Simulation summary

V2ThCaO8 in I-4m2 was studied in HSE06 hybrid DFT, where its calculated least direct gap equals 4.56 eV.